According to optB88-vdW//r²SCAN+rVV10, the reaction MoCl5 → MoCl4* + Cl* at a full inhibitor layer of (dimethylamino)trimethylsilane (bound by SiMe3(NMe2) → SiC5H14N* + ½ H2; 2.0 per nm²), less one molecule per cell, on pristine Cu(100) (1.01 nm² surface unit cell) (remark: not checked against measurements) has an apparent activation energy relative to the separated reactants of -3.32 eV, an activation barrier from the adsorbed state of 0.30 eV, an ETS(inhibited) − ETS(uninhibited), each at its best site of -0.31 eV and a reaction energy from the separated reactants to the adsorbed products of -3.49 eV.
According to rev-vdW-DF2//r²SCAN+rVV10, the reaction AlCl3 → AlCl3* (between the inhibitors) at a full inhibitor layer of butanethiol (bound by BuSH → C4H9S* + ½ H2; 5.9 per nm²), less one molecule per cell, on pristine Mo(110) (1.54 nm² surface unit cell) (remark: not checked against measurements; the top may be a constrained point on the way into the layer) has an apparent activation energy relative to the separated reactants of 0.09 eV and an activation barrier from the adsorbed state of 0.58 eV.
At the r²SCAN+rVV10 level, the reaction [C5H7O2]* + HfCpCl3 → Cl* + [C5H7O2]Hf(C5H5)Cl2* (HfCpCl3 = trichloro(cyclopentadienyl)hafnium) at a full inhibitor layer of acetylacetone (enol) (bound by Hacac + OH* → C5H7O2* + H2O; 3.3 per nm²) on amorphous HfO2 with 6.7 OH per 100 Å² of surface (1.19 nm² surface unit cell) (remark: not checked against measurements; in the adsorbed product the ligand only bridges to the surface; one patch of a glass that a learned potential made) shows a reaction energy from the separated reactants to the adsorbed products of -0.15 eV.
According to r²SCAN+rVV10, the reaction Hf(NMe2)4 → Hf(NMe2)3* + NMe2* (Hf(NMe2)4 = tetrakis(dimethylamido)hafnium) at a full inhibitor layer of pentanenitrile (bound by BuCN → C5H8N* + ½ H2; 2.5 per nm²) on pristine Ru(0001) (1.57 nm² surface unit cell) (remark: an unconfirmed saddle; the inhibitors move aside, over an unknown barrier) has a length of the reacting Hf–N bond in the transition-state structure of 2.36 Å, a length of the reacting Hf–Ru bond in the transition-state structure of 2.99 Å and a length of the reacting N–Ru bond in the transition-state structure of 2.52 Å.
According to transition-state theory on HSE06-D3(BJ)//r²SCAN+rVV10, the reaction Ru(EtCp)* + H2 → RuH(EtCp)* + H* (with that H on an atom that held the fragment) on amorphous Ta2O5 carrying chemisorbed O-Ru(EtCp)* (from Ru(EtCp)(NC4H4) + O-H*, pyrrole eliminated), 4.7 OH per nm² (10 Pa gas pressure, 1.27 nm² cell) (remark: not checked against measurements; one patch of a glass that a learned potential made; the product can fall back, so it assumes a further step that takes 1 s; the slab has a lower form; with estimated vibrations) has a log10 of net reaction events per site per second at 150 °C, disregarding competing reactions of -18.4, a log10 of net reaction events per site per second at 250 °C, disregarding competing reactions of -17.1, a log10 of net reaction events per site per second at 350 °C, disregarding competing reactions of -16.2 and a log10 of net reaction events per site per second at 450 °C, disregarding competing reactions of -15.6.
At the optB88-vdW//r²SCAN+rVV10 level, the reaction C4H4N* + H2 → pyrrole + H* at a full inhibitor layer of pyrrole (bound by pyrrole → C4H4N* + ½ H2; 3.9 per nm²) on bare TiN(100) surface (1.78 nm² surface unit cell) (remark: r2SCAN+rVV10 missed its lab check on layers' densities and losses; a lower path may exist; includes a rearrangement of the surface) shows an activation barrier from the adsorbed state of 0.91 eV.
At the HSE06-D3(BJ)//r²SCAN+rVV10 level, bis(N,N'-diisopropylacetamidinato)cobalt adsorbed on a full inhibitor layer of (dimethylamino)trimethylsilane (bound by SiMe3(NMe2) + H* → SiC3H9* + C2H7N; 2.8 per nm²), less one molecule per cell, on amorphous SiO2 with 4.1 OH per 100 Å² of surface (1.45 nm² surface unit cell) (remark: not checked against measurements; one patch of a glass that a learned potential made; the slab has a lower form) shows an energy of molecular adsorption, with negative values meaning bound of -0.84 eV.
According to r²SCAN+rVV10, the reaction Hf(OtBu)4 → C16H35HfO4* + H* (by C-H scission; Hf(OtBu)4 = tetrakis(tert-butoxo)hafnium) on bare NiAl(110) surface (0.92 nm² surface unit cell) (remark: crowded by its periodic images) has a dTS(C–H) of the bond cleaved in the reaction of 1.57 Å, a lower bound on ν_imag of the transition state of 961 1/cm and a ZPE contribution to the energy of the transition state measured from the separated reactants of -0.04 eV.
According to optB88-vdW//r²SCAN+rVV10, bis(cyclopentadienyl)ruthenium adsorbed on β-phase Si3N4 (0001) facet with areal densities [Si-H] = 6.0 nm⁻² and [NH] = 6.0 nm⁻² (1.50 nm² surface unit cell) (remark: not checked against measurements) has an energy of molecular adsorption, with negative values meaning bound of -0.73 eV.
At the transition-state theory on rev-vdW-DF2//r²SCAN+rVV10 level, the reaction Si-H* + MoF6 → Si-MoF5* + HF on H-covered Si0.5Ge0.5(100)-(2×1) in which both atoms of every dimer carry one H each (10 Pa gas pressure, 1.22 nm² cell) (remark: this method missed its lab check on sticking probabilities; a higher saddle may lie on the way; a structure isn't fully relaxed; an electron probably moves on adsorption; one random arrangement of the alloy; with estimated vibrations) shows a common logarithm of the forward reaction rate coefficient (per second, from the adsorbed state) at 250 °C of 0.2.
At the HSE06-D3(BJ)//r²SCAN+rVV10 level, the reaction Mo(CO)6 → Mo(CO)5* + CO on (110) face of silicon in which every outermost atom carries one hydrogen atom (1.25 nm² surface unit cell) (remark: r2SCAN+rVV10 missed its lab check on barriers) shows an activation barrier from the adsorbed state of 1.43 eV and an apparent activation energy relative to the separated reactants of 1.00 eV.
According to r²SCAN+rVV10, the reaction C4H9S* → C4H8 + SH* at a full inhibitor layer of butanethiol (bound by BuSH + OH* → C4H9S* + H2O; 5.7 per nm²) on (0001) surface of wurtzite CoO bearing 5.7 bridging OH groups per square nanometre, representing cobalt native oxide (1.40 nm² surface unit cell) (remark: this method missed its lab check on layers' densities and losses; a lower path may exist; a structure isn't fully relaxed) has an activation barrier of 2.06 eV.